First-principles data

Ta2WMoS8 (Pmm2); PBE+D3(BJ); electronic DOS in a window of about ±0.4 eV centered on the Fermi energy 0.417 states/eV per atom